Simulation summary

compound & space group & system & functional & remark & result \\
\hline
monoclinic Sr$_{2}$CaAg$_{2}$Al$_{7}$ & C2/m, monoclinic & Cd-on-Al substitution (Cd$_{\mathrm{Al}}$) (6-fold site), 1/21 substitution & r2SCAN & - & density of states within about 0.4 eV of the Fermi level 0.384 states/eV per atom \\
monoclinic Ba$_{2}$Cu$_{2}$BiS$_{5}$(010) & C2/m, monoclinic & 8.1 Å thick layer & optB88-vdW & - & computed band gap 0.00 eV \\
gamma-Nb$_{5}$Si$_{3}$ & - & Hf-on-Nb substitution (Hf$_{\mathrm{Nb}}$) (8-fold site), 10% Hf-doped & AM05 & - & density of states within about 0.4 eV of the Fermi level 0.754 states/eV per atom \\
CoNi2Cu3Al6 & Cmmm & Cd substituting for Al (8-fold site), 16.7% Cd & HSE06 & - & density of states within about 0.4 eV of the Fermi level 0.222 states/eV per atom; spin polarisation near the Fermi level -13.39 %; net spin moment of the cell 1.457 μB; largest spin moment on one atom 1.498 μB \\
CoRuPt2Ni6Al6 & Imm2 & - & MACE-MPA-0 (machine-learned potential) & - & shear modulus (Hill average) 53.76 GPa; Young's modulus (Hill average) 146.5 GPa; highest zone-centre vibration of the computed cell 337.9 cm⁻¹; Poisson's ratio (Hill average) 0.362; longitudinal speed of sound in a polycrystal 5.321 km/s; transverse speed of sound in a polycrystal 2.472 km/s \\
orthorhombic VOBr$_{2}$ & Immm, orthorhombic & ultrathin sheet, 2 ML & rVV10 & - & net moment 0.25 μB per atom \\
cubic SnZn$_{3}$S$_{4}$ & P$\bar{4}$3m, cubic & - & PET-OMat-S (machine-learned potential) & - & highest zone-centre vibration of the computed cell 302.3 cm⁻¹ \\
monoclinic La$_{4}$CoCl$_{5}$(010) & C2/m, monoclinic & 8.7 Å thick layer & HSE06 & - & computed band gap 0.55 eV \\
rhombohedral ordered Hg$_{0.4}$Zn$_{0.6}$Se$_{0.2}$Te$_{0.8}$(11$\bar{2}$0) & R3m, rhombohedral & 8.7 Å thick layer & Stillinger-Weber (force field) & - & surface energy 0.60 J/m² \\
orthorhombic CsMg$_{2}$Cd$_{2}$As$_{3}$ & Pmmm, orthorhombic & In-on-Cd substitution (In$_{\mathrm{Cd}}$), 1/8 substitution & LDA & doubtful: it includes the strain energy of another functional's geometry & substitution energy 0.45 eV \\
monoclinic Li$_{2}$YScSe$_{4}$ & P2/m, monoclinic & Pb-on-Sc substitution (Pb$_{\mathrm{Sc}}$), 1/4 substitution & optB88-vdW & doubtful: it includes the strain energy of another functional's geometry & substitution energy 4.26 eV \\
monoclinic MnFe$_{2}$Pt$_{8}$(100) & C2/m, monoclinic & 13.3 Å thick layer & r2SCAN+rVV10 & doubtful: it includes the strain energy of another functional's geometry & surface energy 2.48 J/m² \\
Y2CF2 & - & (11-20) film, about 7 Å thick (on the ordered crystal's own axes), with Lu for the outermost Y & HSEsol & - & electron affinity 1.78 eV \\
rhombohedral Ti$_{6}$Ni$_{7}$ & R$\bar{3}$m, rhombohedral & neutral Ti vacancy (V$_{\mathrm{Ti}}$) (15-fold site), periodic cell with 52 atoms & HSE06 & - & density of states within about 0.4 eV of the Fermi level 0.667 states/eV per atom \\
Cs2CdSnTe4 & I-42m & - & HSE06 & - & computed band gap 1.79 eV \\
InSbSe & - & sheet & SG4 & - & computed widest gap near the Fermi level 1.274 eV; computed gap between filled and empty levels 1.274 eV \\